AsLa6Sb2Te3 in P-1, neutral tellurium vacancy (V_{Te}) (site 2 of 2), 36-atom cell, chemical potentials of the pure elements; DFT-HSE06 (remark: doubtful: it includes the strain energy of another functional's geometry); energy of formation 4.32 eV
CdNa2O4Pb in P2/m, neutral sodium vacancy (V_{Na}) (site 1 of 2), 32-atom cell, chemical potentials of the pure elements; PET-OMat-S (machine-learned potential); energy of formation 3.66 eV
In4GaN5 in Imm2, neutral N vacancy (next to 4 In), 30-atom cell, from the pure elements; DFT-HSE06 (remark: doubtful: it includes the strain energy of another functional's geometry); energy of formation 1.70 eV
HfS2SnTe2 in P3m1, neutral tellurium-on-sulfur antisite defect (Te_{S}) (next to 3 Hf), 24-atom cell, chemical potentials of the pure elements; DFT (LDA) (remark: doubtful: it includes the strain energy of another functional's geometry); energy of formation 1.19 eV
Ba3O9ScZr2 in P-3m1, neutral oxygen vacancy (V_{O}) (next to 1 Sc and 1 Zr), 30-atom cell, chemical potentials of the pure elements; DFT-HSE06 (remark: doubtful: it includes the strain energy of another functional's geometry); energy of formation -1.37 eV
In2La6O in Fm-3m, neutral indium vacancy (V_{In}), 36-atom cell, chemical potentials of the pure elements; DFT-r2SCAN; energy of formation 3.48 eV
Al2Co3Ti in Cmmm, neutral titanium-on-aluminum antisite defect (Ti_{Al}) (site 3 of 3), 36-atom cell, chemical potentials of the pure elements; SevenNet-l3i5 (machine-learned potential); energy of formation 0.45 eV
Al4GeSiO10 in Amm2, neutral O vacancy (site 5 of 6), 48-atom cell, from the pure elements; LAK (remark: doubtful: it includes the strain energy of another functional's geometry); energy of formation 5.28 eV
N6TiZr5 in P-3m1, neutral interstitial nitrogen (N_{i}), 36-atom cell, chemical potentials of the pure elements; DFT-PBEsol; energy of formation 2.92 eV
FeGaV2 in Ama2, neutral vanadium vacancy (Vac_{V}) (site 2 of 2), 32-atom cell, chemical potentials of the pure elements; MACE-MPA-0 (machine-learned potential); energy of formation 1.75 eV
In2S5 in Cc, neutral sulfur vacancy (V_{S}) (site 3 of 5), In-rich limit, 28-atom supercell; DFT-PBEsol; energy of formation -0.05 eV
MgCd7Se4Te4 in P3m1, neutral Se vacancy (site 1 of 4), 48-atom cell, from the pure elements; DFT-HSE06 (remark: doubtful: it includes the strain energy of another functional's geometry); energy of formation 3.21 eV